Relaxed structures from a DFT study of these cases:
- an As vacancy with added O near the interface of Al2O3 on As-terminated In0.5Ga0.5As(001)
- an As vacancy near the interface of Al2O3 on As-terminated In0.5Ga0.5As(001)

They can include metastable forms and reference structures, such as a clean host or a free molecule. Learned potentials proposed many of the starting structures, and made any amorphous part.

A periodic cell (Al58As55Ga24H4In24O82, charge +1), relaxed in r2SCAN:
247
Lattice="11.849 0 0 0 11.7451 0 -0.5169 -0.4714 31.2563" pbc="T T T"
As 0.924 0.733 0.242
As 7.954 2.062 0.231
As 4.157 4.737 0.233
As 8.128 7.758 0.267
As 10.7 4.906 0.435
H 5.27 5.762 0.384
As 0.725 6.569 0.528
As 3.481 9.371 0.649
As 9.62 9.717 0.641
In -0.013 2.791 1.56
In 5.814 8.754 1.561
Ga 2.672 11.496 1.611
In 5.755 2.973 1.699
Ga 8.549 0.029 1.754
Ga 2.663 5.761 1.934
Ga 9.033 5.986 1.883
In 11.716 8.666 1.913
As 4.133 1.34 3.023
As 10.115 1.426 3.113
As 7.425 4.452 3.125
As 4.225 7.237 3.208
As 7.28 10.206 3.22
As 1.448 4.15 3.307
As 1.432 10.179 3.332
As 10.166 7.331 3.537
In 5.693 -0.035 4.648
Ga 8.731 2.872 4.588
In 11.627 -0.065 4.683
Ga 2.886 2.771 4.685
In 5.762 5.765 4.708
Ga 2.85 8.687 4.697
In 11.759 5.686 4.785
Ga 8.686 8.804 4.784
As 1.461 1.355 6.15
As 7.361 1.408 6.092
As 4.207 4.254 6.177
As 10.062 4.278 6.176
As 1.494 7.229 6.181
As 7.327 7.279 6.185
As 4.172 10.203 6.165
As 10.077 10.237 6.217
Ga 2.809 -0.095 7.631
Ga 8.712 -0.029 7.615
In 11.718 2.84 7.621
Ga 2.841 5.756 7.613
Ga 8.721 5.809 7.614
In 11.709 8.711 7.617
In 5.811 2.829 7.651
In 5.768 8.76 7.668
As 4.197 1.363 9.116
As 10.096 1.392 9.09
As 1.454 4.336 9.095
As 7.373 4.347 9.109
As 4.175 7.233 9.088
As 10.088 7.266 9.1
As 1.449 10.194 9.097
As 7.387 10.242 9.116
Ga 2.83 2.865 10.53
Ga 8.761 2.887 10.535
Ga 2.816 8.704 10.524
In -0.159 -0.083 10.551
In 5.815 -0.06 10.623
In -0.175 5.781 10.562
In 5.759 5.797 10.585
Ga 8.755 8.774 10.578
As 1.425 1.44 11.987
As 1.386 7.31 12.002
As 7.365 7.289 12.018
As 4.225 10.123 11.994
As 7.443 1.457 12.066
As 4.178 4.295 12.065
As 10.121 4.274 12.057
As 10.138 10.233 12.09
Ga 2.81 -0.106 13.283
Ga 2.738 5.816 13.387
Ga 8.718 5.779 13.413
Ga 8.861 0.056 13.551
In -0.159 2.805 13.585
In 5.858 2.897 13.571
In 5.829 8.737 13.579
In -0.123 8.772 13.596
As 4.177 1.237 14.805
As 4.074 7.204 14.877
As 10.021 7.214 14.9
As 1.534 10.36 14.925
As 7.473 10.351 14.92
As 1.354 4.435 15.002
As 7.403 4.461 15.056
As 10.264 1.377 15.267
Ga 3.077 3.026 15.961
Ga 2.944 8.878 16.288
Ga 8.863 8.869 16.341
In 5.7 -0.156 16.442
Ga 8.773 2.977 16.499
In 5.604 5.828 16.482
In 11.537 5.87 16.551
In 0.11 -0.196 16.822
As 0.848 8.012 17.538
As 6.658 8.021 17.509
As 4.613 3.647 17.647
H 8.446 0.389 17.774
As 7.348 1.436 17.791
As 4.745 9.596 17.887
As 10.727 9.488 18.006
O 1.537 0.536 18.111
As 10.008 4.521 18.253
H 1.192 7.717 18.984
Al 2.996 3.914 19.338
O 9.597 -0.268 19.729
O 1.398 4.62 19.722
Al 1.487 0.92 19.779
O 6.861 5.862 19.789
O -0.044 1.933 19.875
Al -0.169 3.707 19.865
Al 6.912 7.808 19.908
Al 8.618 5.681 19.965
Al 7.414 1.729 20.24
O 2.752 2.312 20.165
O 6.948 9.572 20.205
O 4.509 0.248 20.275
O 8.76 7.449 20.387
Al 10.39 1.036 20.481
O 9.102 2.312 20.513
O 3.801 5.09 20.51
Al 8.331 10.642 20.512
Al 5.633 10.761 20.638
Al 4.375 1.848 20.744
O 5.972 2.717 20.689
Al 5.445 5.705 20.832
O 7.119 0.128 20.955
Al 2.12 5.782 21.009
O 1.104 -0.186 21.1
O 5.428 7.474 21.054
O 2.628 7.458 21.382
O 11.139 3.807 21.597
O 8.716 4.932 21.592
O 0.368 6.352 21.563
Al 9.842 8.206 21.641
O -0.309 8.855 21.794
O 9.135 9.836 21.862
Al 9.293 3.294 22.009
Al 4.124 8.275 21.999
O 4.734 9.984 22.023
O 10.496 0.745 22.263
Al 1.074 7.824 22.344
Al 0.658 10.384 22.268
O 4.238 2.629 22.426
Al 6.068 3.284 22.426
O 6.191 5.085 22.363
O 1.954 4.74 22.497
O 7.718 2.528 22.593
Al 0.146 4.977 22.616
Al 7.878 5.87 22.904
Al 2.682 3.26 22.984
O 9.275 7.122 22.969
O 1.935 9.376 22.973
Al 9.735 10.819 23.195
Al 11.371 1.851 23.346
O 1.216 2.405 23.393
Al 4.769 10.938 23.577
O 5.849 0.733 23.693
O 10.039 2.989 23.675
O 4.081 7.678 23.705
O 11.422 10.704 23.755
O 8.455 -0.013 23.973
Al 7.446 1.436 23.965
O 3.511 0.475 24.141
O 1.208 7.286 24.053
O 7.065 7.058 24.179
O 6.017 3.128 24.266
O 11.421 5.145 24.309
O 8.25 4.823 24.369
O 6.125 10.008 24.376
Al 4.613 1.879 24.483
Al 2.557 8.545 24.538
O 9.059 9.408 24.514
Al 8.796 7.684 24.601
O 3.232 3.277 24.701
Al 5.38 7.16 24.772
O 3.75 9.925 24.843
Al 9.909 4.3 24.899
O -0.128 1.354 25.034
Al 7.72 10.418 24.959
Al 6.629 4.563 25.1
Al 1.435 2.308 25.297
O 5.098 5.462 25.281
Al 0.778 6.097 25.3
Al -0.175 -0.361 25.366
Al 2.998 -0.355 25.686
O 7.874 1.635 25.761
Al 3.597 4.607 25.87
O 2.421 5.845 25.932
O 9.554 6.905 25.931
O 1.322 10.691 25.915
Al 5.319 9.814 25.993
O 2.435 1.242 26.311
O 4.933 1.905 26.281
O 0.921 3.607 26.299
O 5.325 8.055 26.309
O 2.208 8.387 26.301
O 10.264 -0.051 26.45
O 9.824 3.428 26.429
Al 9.525 1.617 26.549
O 7.113 10.216 26.594
O 6.785 4.031 26.746
Al 6.552 2.263 26.772
O 0.263 6.682 26.888
O 4.4 11.059 26.882
Al 10.545 7.498 27.247
O 11.123 9.195 27.256
Al 1.113 9.501 27.332
O 3.5 3.81 27.479
Al 2.102 6.931 27.476
Al 3.479 1.989 27.567
Al 1.065 3.607 28.027
Al 5.183 7.566 28.041
Al 10.604 10.769 27.976
O 3.809 6.468 28.223
O 9.372 1.868 28.325
Al 9.666 3.651 28.274
Al 6.734 4.793 28.346
O 8.412 8.398 28.337
Al 7.686 9.956 28.26
O 6.897 1.958 28.43
O 6.567 6.53 28.433
O 0.441 11.085 28.365
O 1.843 2.086 28.644
O 11.312 4.04 28.72
O 1.644 5.245 28.724
O 1.755 8.399 28.653
O 9.04 11.053 28.73
Al 4.738 11.163 28.652
O 8.441 4.849 28.76
O 10.319 6.696 28.84
O 4.681 9.102 28.78
O 4.448 1.283 28.915
Al 3.593 4.851 29.001
O 6.536 11.107 29.014
Al 8.424 6.807 29.105
Al 8.002 0.748 29.204
O 5.414 4.037 29.223
O 2.952 10.991 29.17
Al 1.528 0.406 29.354
Al -0.14 5.664 29.415
Al 3.037 9.231 29.582
Al 5.671 2.3 29.708
H 9.541 9.435 30.472

A periodic cell (Al58As55Ga24H4In24O82, net moment 1 μB), relaxed in r2SCAN:
247
Lattice="11.849 0 0 0 11.7451 0 -0.5169 -0.4714 31.2563" pbc="T T T"
As 0.938 0.714 0.224
As 7.974 2.039 0.24
As 4.122 4.707 0.195
As 8.114 7.701 0.248
As 10.63 4.797 0.41
H 5.244 5.712 0.404
As 0.656 6.476 0.521
As 3.472 9.329 0.622
As 9.602 9.671 0.644
In 11.798 2.727 1.579
In 5.794 8.696 1.564
Ga 2.654 11.44 1.613
Ga 8.55 -0.02 1.747
In 5.725 2.907 1.66
Ga 2.62 5.701 1.912
Ga 8.992 5.904 1.865
In 11.685 8.593 1.903
As 4.108 1.281 3.029
As 10.092 1.359 3.14
As 7.378 4.379 3.123
As 4.187 7.171 3.2
As 7.265 10.148 3.22
As 1.419 4.092 3.313
As 1.4 10.11 3.324
As 10.126 7.255 3.528
Ga 8.693 2.806 4.599
Ga 2.846 2.7 4.701
In 5.717 5.693 4.711
Ga 2.814 8.617 4.702
In 5.662 11.635 4.657
In 11.599 11.601 4.701
In 11.715 5.617 4.797
Ga 8.648 8.724 4.794
As 7.323 1.336 6.109
As 1.422 1.276 6.177
As 4.169 4.181 6.196
As 10.022 4.203 6.193
As 1.456 7.157 6.195
As 7.284 7.2 6.201
As 4.135 10.125 6.179
As 10.042 10.158 6.234
Ga 8.671 -0.107 7.637
In 11.667 2.76 7.649
Ga 2.793 5.675 7.639
Ga 8.676 5.725 7.639
In 11.67 8.632 7.646
In 5.766 2.746 7.678
In 5.718 8.674 7.693
Ga 2.769 11.559 7.662
As 4.148 1.277 9.144
As 10.043 1.316 9.133
As 1.407 4.252 9.127
As 7.322 4.266 9.146
As 4.128 7.142 9.128
As 10.047 7.179 9.122
As 1.414 10.093 9.146
As 7.34 10.163 9.134
In 11.656 -0.159 10.583
In 5.767 -0.146 10.65
Ga 2.778 2.771 10.57
Ga 8.693 2.801 10.593
In 5.691 5.69 10.641
In 11.63 5.706 10.6
Ga 2.763 8.581 10.601
Ga 8.711 8.689 10.591
As 1.384 1.353 12.042
As 7.31 7.206 12.04
As 4.186 10.027 12.037
As 7.336 1.393 12.127
As 4.108 4.184 12.133
As 10.075 4.199 12.098
As 1.357 7.153 12.114
As 10.091 10.146 12.1
Ga 2.8 -0.185 13.339
Ga 8.658 5.709 13.445
Ga 8.801 -0.023 13.532
In -0.168 2.779 13.641
Ga 2.657 5.597 13.563
In 5.771 8.621 13.629
In -0.176 8.687 13.609
In 5.728 2.792 13.692
As 9.979 7.146 14.931
As 1.511 10.259 14.95
As 7.449 10.251 14.927
As 4.056 1.145 14.957
As 4.013 7.081 14.952
As 7.337 4.385 15.086
As 10.176 1.335 15.236
As 1.38 4.146 15.271
Ga 2.906 8.78 16.344
Ga 8.839 8.808 16.373
In 5.678 11.47 16.436
Ga 8.74 2.942 16.522
In 5.517 5.663 16.549
In 11.534 5.772 16.512
Ga 2.672 2.31 16.64
In 0.053 -0.157 16.707
As 6.605 7.927 17.517
As 0.804 7.944 17.556
H 8.446 0.332 17.748
As 7.331 1.359 17.777
As 4.543 3.446 17.758
O 1.7 1.086 17.88
As 4.716 9.512 17.926
As 10.765 9.505 18.023
As 9.967 4.549 18.266
H 1.143 7.635 19
Al 2.998 3.996 19.387
O 9.614 -0.22 19.723
Al 1.537 1.088 19.683
O 1.397 4.703 19.733
O -0.033 1.998 19.794
Al -0.173 3.784 19.84
O 6.867 5.9 19.826
Al 6.916 7.858 19.906
Al 8.622 5.723 19.97
O 4.554 0.356 20.191
Al 7.46 1.75 20.198
O 6.96 9.633 20.163
O 2.726 2.403 20.265
Al 10.426 1.086 20.45
O 8.765 7.499 20.379
O 9.129 2.348 20.516
O 3.805 5.187 20.529
Al 8.344 10.69 20.501
Al 4.446 1.978 20.632
Al 5.645 10.84 20.591
O 6.079 2.783 20.684
O 1.127 -0.164 20.881
Al 5.457 5.771 20.866
O 7.14 0.175 20.965
Al 2.122 5.867 21.016
O 5.447 7.541 21.073
O 2.63 7.544 21.366
O 11.174 3.844 21.585
O 8.752 4.981 21.601
O 0.374 6.421 21.579
Al 9.861 8.257 21.613
O -0.292 8.934 21.735
O 9.146 9.882 21.851
Al 9.324 3.339 22.006
Al 4.13 8.362 21.977
O 4.744 10.077 21.986
O 10.582 0.802 22.223
Al 0.683 10.478 22.154
Al 1.079 7.915 22.324
O 4.306 2.712 22.371
Al 6.122 3.331 22.42
O 6.221 5.141 22.383
O 1.979 4.809 22.497
O 7.773 2.592 22.63
Al 0.169 5.024 22.608
Al 2.731 3.309 22.915
Al 7.911 5.923 22.904
O 1.952 9.48 22.916
O 9.306 7.183 22.957
Al 9.767 10.844 23.188
Al 11.421 1.917 23.317
O 1.266 2.457 23.342
Al 4.804 11.013 23.55
O 5.887 0.792 23.695
O 10.09 3.046 23.67
O 4.093 7.755 23.681
O -0.383 10.757 23.704
O 8.502 0.046 23.958
Al 7.484 1.49 23.974
O 1.213 7.402 24.037
O 3.543 0.547 24.115
O 7.092 7.122 24.166
O 6.047 3.183 24.264
O -0.402 5.214 24.3
O 6.157 10.066 24.346
O 8.284 4.885 24.377
Al 4.65 1.944 24.474
Al 2.572 8.64 24.51
O 9.096 9.468 24.495
Al 8.824 7.743 24.586
O 3.263 3.327 24.66
Al 5.396 7.218 24.742
O 3.782 9.998 24.808
Al 9.944 4.349 24.899
Al 7.75 10.476 24.935
O -0.058 1.4 24.987
Al 6.652 4.62 25.09
Al -0.131 -0.306 25.322
Al 1.492 2.362 25.255
O 5.116 5.52 25.258
Al 0.796 6.195 25.269
Al 3.033 -0.291 25.662
O 7.896 1.672 25.771
Al 3.609 4.662 25.836
O 2.434 5.903 25.891
O 9.582 6.976 25.919
O 1.36 10.739 25.878
Al 5.349 9.868 25.964
O 2.471 1.296 26.293
O 4.963 1.956 26.273
O 0.957 3.641 26.273
O 5.343 8.113 26.279
O 2.249 8.448 26.277
O 10.316 0.018 26.423
O 9.853 3.473 26.427
Al 9.548 1.669 26.553
O 7.147 10.252 26.567
O 6.803 4.08 26.734
Al 6.576 2.314 26.781
O 0.288 6.757 26.865
O 4.429 11.106 26.861
Al 10.565 7.565 27.241
O 11.154 9.259 27.238
Al 1.147 9.559 27.308
O 3.518 3.865 27.45
Al 2.131 6.987 27.449
Al 3.507 2.042 27.555
Al 1.097 3.653 27.999
Al 5.207 7.619 28.011
Al 10.647 10.837 27.954
O 3.834 6.519 28.189
Al 7.726 9.999 28.234
O 9.399 1.913 28.325
Al 9.695 3.695 28.289
Al 6.756 4.847 28.331
O 8.452 8.439 28.322
O 0.49 11.144 28.333
O 6.923 2.023 28.444
O 6.592 6.585 28.389
O 1.875 2.134 28.632
O 1.785 8.453 28.626
Al 4.769 11.209 28.634
O 11.348 4.09 28.701
O 8.466 4.906 28.732
O 1.669 5.31 28.683
O 9.075 11.101 28.699
O 10.354 6.742 28.825
O 4.71 9.15 28.761
O 4.48 1.332 28.895
Al 3.622 4.903 28.977
O 6.57 11.15 28.979
Al 8.449 6.845 29.09
Al 8.021 0.787 29.203
O 5.429 4.1 29.206
O 2.992 11.035 29.172
Al 1.565 0.452 29.351
Al -0.092 5.718 29.379
Al 3.067 9.271 29.571
Al 5.682 2.359 29.721
H 9.533 9.411 30.478

A periodic cell (Al58As55Ga24H4In24O82, net moment 1 μB), relaxed in r2SCAN:
247
Lattice="11.849 0 0 0 11.7451 0 -0.5169 -0.4714 31.2563" pbc="T T T"
As 0.931 0.748 0.239
As 7.948 2.069 0.217
As 4.16 4.745 0.226
As 8.13 7.766 0.261
As 10.711 4.923 0.429
H 5.274 5.77 0.368
As 0.735 6.588 0.521
As 3.484 9.384 0.645
As 9.622 9.727 0.636
In -0.007 2.805 1.56
In 5.815 8.761 1.565
Ga 2.677 11.509 1.612
In 5.758 2.984 1.699
Ga 8.552 0.041 1.752
Ga 2.669 5.775 1.931
Ga 9.037 5.998 1.879
In 11.72 8.681 1.913
As 4.138 1.352 3.024
As 10.118 1.438 3.11
As 7.43 4.464 3.123
As 4.229 7.246 3.21
As 7.283 10.218 3.217
As 1.454 4.166 3.305
As 1.436 10.193 3.332
As 10.171 7.341 3.535
Ga 8.735 2.884 4.594
In 5.698 -0.024 4.655
In 11.632 -0.05 4.691
Ga 2.889 2.786 4.69
In 5.767 5.776 4.715
Ga 2.853 8.7 4.704
In 11.763 5.699 4.793
Ga 8.691 8.815 4.787
As 7.364 1.423 6.096
As 1.463 1.376 6.153
As 4.211 4.266 6.181
As 10.065 4.289 6.18
As 1.496 7.244 6.187
As 7.33 7.294 6.188
As 4.175 10.216 6.169
As 10.079 10.251 6.218
Ga 2.814 -0.074 7.639
Ga 8.717 -0.016 7.626
In 11.719 2.855 7.64
Ga 2.842 5.769 7.627
Ga 8.722 5.821 7.625
In 11.712 8.729 7.632
In 5.812 2.841 7.666
In 5.769 8.773 7.682
As 4.201 1.375 9.13
As 10.098 1.404 9.102
As 1.457 4.35 9.108
As 7.373 4.361 9.117
As 4.175 7.247 9.097
As 10.09 7.278 9.105
As 1.448 10.224 9.097
As 7.387 10.259 9.122
Ga 2.814 8.734 10.53
In -0.148 -0.056 10.578
Ga 2.831 2.877 10.558
Ga 8.757 2.896 10.556
In -0.171 5.803 10.584
In 5.748 5.8 10.604
Ga 8.754 8.788 10.59
In 5.826 -0.041 10.65
As 1.434 1.454 12.02
As 1.389 7.347 12.003
As 7.36 7.299 12.019
As 4.229 10.137 12.004
As 7.43 1.49 12.095
As 4.168 4.311 12.089
As 10.127 4.282 12.063
As 10.137 10.251 12.094
Ga 2.852 -0.077 13.328
Ga 2.705 5.83 13.411
Ga 8.713 5.786 13.416
Ga 8.862 0.078 13.561
In -0.123 2.864 13.627
In 5.803 2.893 13.636
In 5.822 8.738 13.596
In -0.129 8.788 13.608
As 4.113 1.301 14.884
As 4.073 7.208 14.896
As 10.002 7.232 14.899
As 1.544 10.363 14.931
As 7.47 10.359 14.917
As 1.411 4.453 15.034
As 7.395 4.472 15.057
As 10.283 1.39 15.265
Ga 2.73 2.77 16.336
Ga 2.933 8.876 16.316
In 5.667 -0.151 16.403
Ga 8.845 8.874 16.352
Ga 8.777 2.985 16.486
In 5.57 5.792 16.511
In 11.547 5.854 16.494
In 0.134 -0.195 16.836
As 0.825 8.001 17.531
As 6.65 8.011 17.506
H 8.446 0.376 17.735
As 4.616 3.617 17.655
As 7.347 1.424 17.751
As 4.76 9.61 17.902
As 10.716 9.488 17.997
O 1.56 0.354 18.21
As 10.021 4.525 18.238
H 1.164 7.694 18.976
Al 2.996 3.9 19.318
O 9.584 -0.279 19.725
O 1.4 4.616 19.724
Al 1.499 0.893 19.825
Al -0.158 3.688 19.84
O 6.875 5.851 19.793
O -0.042 1.909 19.859
Al 6.916 7.79 19.9
Al 8.633 5.669 19.954
Al 7.415 1.708 20.184
O 2.735 2.314 20.203
O 6.947 9.548 20.217
O 4.492 0.254 20.281
O 8.767 7.438 20.387
Al 10.383 1.025 20.464
O 9.094 2.296 20.506
O 3.797 5.08 20.524
Al 8.319 10.628 20.505
Al 5.609 10.742 20.588
Al 4.388 1.866 20.716
O 6.002 2.706 20.689
Al 5.448 5.684 20.82
O 7.103 0.117 20.919
Al 2.123 5.772 21.001
O 5.428 7.452 21.05
O 1.106 -0.163 21.179
O 2.622 7.452 21.381
O 11.149 3.778 21.583
O 8.734 4.919 21.587
O 0.361 6.342 21.562
Al 9.841 8.201 21.639
O -0.311 8.848 21.803
O 9.132 9.833 21.861
Al 9.297 3.276 21.998
Al 4.127 8.259 21.986
O 4.724 9.972 22.003
O 10.483 0.731 22.255
Al 1.071 7.809 22.344
Al 0.655 10.37 22.294
O 4.261 2.625 22.423
Al 6.089 3.27 22.42
O 6.205 5.072 22.359
O 1.955 4.74 22.499
O 7.736 2.525 22.616
Al 0.146 4.958 22.602
Al 2.692 3.252 22.946
Al 7.888 5.856 22.89
O 9.272 7.115 22.967
O 1.93 9.362 22.985
Al 9.737 10.835 23.174
Al 11.386 1.84 23.318
O 1.226 2.401 23.369
Al 4.768 10.931 23.553
O 5.854 0.722 23.696
O 10.055 2.975 23.664
O 4.081 7.671 23.699
O 11.411 10.693 23.764
O 8.455 -0.023 23.977
Al 7.45 1.426 23.967
O 3.513 0.469 24.127
O 1.211 7.272 24.054
O 7.065 7.035 24.185
O 6.021 3.124 24.267
O 11.421 5.134 24.298
O 8.261 4.814 24.362
O 6.121 9.992 24.359
Al 4.614 1.877 24.461
Al 2.56 8.533 24.532
O 9.053 9.39 24.519
Al 8.794 7.669 24.599
O 3.226 3.271 24.682
Al 5.379 7.154 24.765
O 3.749 9.921 24.835
Al 9.916 4.281 24.883
Al 7.715 10.4 24.944
O -0.109 1.348 25.009
Al 6.634 4.569 25.083
Al 1.447 2.311 25.269
O 5.094 5.456 25.273
Al 0.781 6.077 25.291
Al -0.171 -0.357 25.362
Al 2.998 -0.356 25.671
O 7.873 1.63 25.761
Al 3.596 4.598 25.852
O 2.426 5.841 25.928
O 9.551 6.898 25.934
O 1.323 10.691 25.916
Al 5.311 9.811 25.977
O 2.434 1.241 26.297
O 4.927 1.906 26.269
O 0.925 3.607 26.28
O 5.32 8.052 26.302
O 2.211 8.385 26.298
O 9.828 3.42 26.421
O 10.275 -0.04 26.45
Al 9.518 1.615 26.549
O 7.103 10.215 26.582
O 6.787 4.036 26.733
Al 6.546 2.269 26.756
O 0.268 6.674 26.878
O 4.397 11.058 26.871
Al 10.553 7.491 27.236
O 11.123 9.192 27.252
Al 1.114 9.5 27.326
O 3.497 3.808 27.467
Al 2.103 6.929 27.467
Al 3.477 1.987 27.55
Al 1.065 3.607 28.01
Al 5.181 7.567 28.033
Al 10.602 10.767 27.97
O 3.807 6.469 28.219
Al 7.679 9.96 28.246
O 9.365 1.872 28.324
Al 9.664 3.653 28.263
Al 6.733 4.795 28.333
O 8.403 8.404 28.338
O 6.889 1.962 28.415
O 6.566 6.532 28.426
O 0.437 11.081 28.367
O 1.838 2.084 28.629
O 1.755 8.398 28.648
Al 4.734 11.164 28.64
O 11.311 4.04 28.706
O 1.643 5.241 28.716
O 9.034 11.057 28.715
O 8.441 4.851 28.752
O 10.32 6.697 28.832
O 4.679 9.102 28.774
O 4.443 1.285 28.904
Al 3.592 4.849 28.989
O 6.531 11.112 29.004
Al 8.423 6.811 29.097
Al 7.994 0.752 29.192
O 5.41 4.04 29.21
O 2.949 10.991 29.16
Al 1.527 0.408 29.345
Al -0.142 5.661 29.412
Al 3.036 9.232 29.576
Al 5.666 2.302 29.695
H 9.547 9.443 30.466

A periodic cell (Al58As55Ga24H4In24O82, charge -1), relaxed in r2SCAN:
247
Lattice="11.849 0 0 0 11.7451 0 -0.5169 -0.4714 31.2563" pbc="T T T"
As 0.907 0.75 0.236
As 7.932 2.087 0.184
As 4.165 4.762 0.234
As 8.125 7.795 0.251
As 10.73 4.963 0.428
H 5.277 5.791 0.358
As 0.756 6.628 0.524
As 9.621 9.754 0.623
As 3.465 9.395 0.652
In -0.008 2.826 1.548
In 5.805 8.787 1.563
Ga 2.666 11.529 1.608
Ga 8.545 0.071 1.735
In 5.762 3.002 1.689
Ga 2.675 5.8 1.935
Ga 9.036 6.029 1.869
In 11.718 8.713 1.913
As 4.133 1.376 3.015
As 10.11 1.47 3.098
As 7.43 4.491 3.112
As 4.229 7.272 3.215
As 7.279 10.249 3.204
As 1.45 4.188 3.298
As 1.431 10.223 3.337
As 10.166 7.37 3.528
Ga 8.732 2.915 4.591
In 5.694 0.004 4.652
In 11.626 -0.012 4.687
Ga 2.884 2.81 4.686
In 5.771 5.8 4.716
Ga 2.85 8.729 4.709
In 11.761 5.726 4.789
Ga 8.686 8.847 4.781
As 7.359 1.455 6.089
As 1.455 1.41 6.153
As 4.204 4.291 6.172
As 10.061 4.321 6.176
As 1.49 7.273 6.184
As 7.326 7.328 6.183
As 4.171 10.248 6.169
As 10.076 10.284 6.207
Ga 2.805 -0.044 7.643
Ga 8.718 0.018 7.622
Ga 2.836 5.794 7.625
Ga 8.718 5.857 7.626
In 11.707 8.764 7.631
In 5.801 2.868 7.665
In 11.713 2.893 7.651
In 5.767 8.804 7.688
As 4.186 1.41 9.127
As 10.093 1.437 9.103
As 1.448 4.391 9.116
As 7.358 4.398 9.104
As 4.169 7.27 9.088
As 10.085 7.318 9.101
As 1.441 10.254 9.1
As 7.393 10.295 9.112
Ga 8.74 2.937 10.55
Ga 2.808 8.751 10.531
In -0.145 -0.015 10.594
In 5.825 -0.006 10.637
Ga 2.815 2.908 10.574
In 5.739 5.829 10.613
In -0.175 5.857 10.6
Ga 8.757 8.831 10.599
As 1.435 1.486 12.039
As 10.098 4.339 12.043
As 7.355 7.337 12.012
As 1.379 7.399 12.028
As 4.255 10.139 11.969
As 7.403 1.537 12.078
As 4.15 4.354 12.094
As 10.126 10.301 12.102
Ga 2.9 -0.075 13.298
Ga 8.699 5.839 13.434
Ga 2.682 5.863 13.445
Ga 8.841 0.147 13.565
In -0.174 2.922 13.616
In 5.789 2.934 13.644
In 5.821 8.753 13.614
In -0.136 8.863 13.651
As 4.109 1.331 14.858
As 4.074 7.23 14.923
As 10.002 7.28 14.914
As 1.608 10.406 14.924
As 7.469 10.38 14.909
As 1.394 4.471 15.026
As 7.363 4.529 15.068
As 10.277 1.414 15.234
Ga 2.413 2.53 16.328
In 5.654 -0.134 16.377
Ga 8.788 3.017 16.413
Ga 2.932 8.895 16.351
Ga 8.935 8.989 16.368
In -0.269 5.919 16.493
In 5.487 5.748 16.573
In 0.667 0.288 16.819
As 6.65 8.008 17.509
As 0.815 8.108 17.517
As 4.436 3.485 17.574
H 8.456 0.418 17.687
As 7.351 1.46 17.693
As 4.785 9.64 17.935
As 10.839 9.756 17.858
As 10.064 4.536 18.223
O 1.778 0.017 18.545
H 1.16 7.812 18.964
Al 3.005 3.869 19.353
O 9.563 -0.295 19.743
O 1.418 4.607 19.731
O 0.003 1.867 19.794
Al -0.123 3.66 19.817
O 6.92 5.815 19.796
Al 6.93 7.756 19.9
Al 1.566 0.839 20.002
Al 8.687 5.66 19.953
Al 7.413 1.698 20.115
O 6.933 9.501 20.253
O 4.435 0.248 20.38
Al 10.375 1.053 20.358
O 2.727 2.34 20.358
O 8.779 7.428 20.429
O 9.087 2.31 20.453
O 3.827 5.067 20.515
Al 8.284 10.599 20.48
Al 5.554 10.7 20.524
Al 4.416 1.874 20.743
O 6.031 2.703 20.693
O 7.068 0.103 20.832
Al 5.487 5.634 20.811
Al 2.144 5.769 20.992
O 5.45 7.396 21.071
O 1.056 -0.071 21.418
O 2.621 7.448 21.382
O 11.217 3.683 21.586
O 8.805 4.871 21.573
O 0.371 6.295 21.572
Al 9.781 8.212 21.726
O -0.345 8.804 21.838
O 9.101 9.869 21.899
Al 9.327 3.214 22.003
Al 4.146 8.216 21.986
O 4.712 9.93 21.989
O 10.437 0.831 22.187
O 6.255 5.024 22.348
Al 6.145 3.223 22.445
Al 1.056 7.77 22.35
Al 0.618 10.322 22.355
O 4.33 2.615 22.463
O 2.025 4.761 22.5
O 7.778 2.448 22.627
Al 0.205 4.893 22.602
Al 2.745 3.255 22.91
Al 7.921 5.756 22.865
O 9.149 7.104 23.018
O 1.896 9.331 23.007
Al 9.755 11.079 22.984
Al 11.451 1.881 23.24
O 1.257 2.467 23.334
Al 4.771 10.909 23.53
O 5.873 0.701 23.715
O 10.101 2.96 23.672
O 4.064 7.642 23.707
O 11.301 10.683 23.734
O 8.464 -0.107 24.003
Al 7.473 1.376 23.997
O 3.526 0.46 24.118
O 1.208 7.249 24.065
O 6.064 3.136 24.295
O 8.314 4.728 24.315
O -0.391 5.103 24.285
O 6.106 9.94 24.339
O 6.994 6.761 24.381
Al 4.632 1.876 24.452
Al 2.544 8.515 24.534
O 3.22 3.239 24.677
Al 8.719 7.478 24.731
Al 5.29 7.092 24.83
O 8.954 9.157 24.801
O 3.733 9.907 24.819
O -0.037 1.301 24.902
Al 9.949 4.272 24.9
Al 7.713 10.29 24.948
Al 6.646 4.679 25.046
Al 1.471 2.295 25.232
Al -0.196 -0.37 25.317
O 5.009 5.402 25.308
Al 0.777 6.057 25.296
Al 2.977 -0.373 25.648
O 7.883 1.614 25.765
Al 3.548 4.545 25.87
O 1.291 10.659 25.878
O 2.408 5.816 25.952
O 9.581 6.642 25.978
Al 5.285 9.804 25.964
O 2.422 1.214 26.289
O 4.918 1.916 26.267
O 0.925 3.567 26.27
O 5.273 8.046 26.325
O 2.208 8.368 26.3
O 10.305 -0.009 26.447
O 9.843 3.392 26.432
Al 9.502 1.609 26.573
O 7.027 10.242 26.582
Al 6.544 2.323 26.699
O 6.811 4.088 26.701
O 0.27 6.658 26.887
O 4.355 11.037 26.87
Al 10.541 7.437 27.231
O 11.098 9.152 27.228
Al 1.09 9.475 27.307
Al 3.464 1.952 27.545
O 3.451 3.773 27.491
Al 2.091 6.915 27.474
Al 10.586 10.736 27.935
Al 1.059 3.58 28.003
Al 5.155 7.562 28.056
O 3.787 6.457 28.24
Al 7.653 9.948 28.215
O 9.346 1.868 28.344
Al 9.652 3.649 28.263
Al 6.725 4.801 28.318
O 8.391 8.387 28.291
O 6.872 1.961 28.361
O 6.548 6.535 28.441
O 0.421 11.036 28.358
O 1.812 2.047 28.624
O 1.737 8.386 28.645
Al 4.717 11.146 28.636
O 11.303 4.022 28.704
O 1.629 5.212 28.733
O 9.012 11.047 28.666
O 8.428 4.849 28.761
O 10.314 6.689 28.85
O 4.658 9.097 28.796
O 4.431 1.266 28.902
Al 3.569 4.832 28.996
O 6.518 11.099 29.009
Al 8.415 6.809 29.094
Al 7.965 0.743 29.157
O 5.399 4.033 29.186
O 2.93 10.982 29.167
Al 1.498 0.38 29.334
Al -0.157 5.635 29.429
Al 3.007 9.227 29.579
Al 5.666 2.294 29.652
H 9.545 9.468 30.452
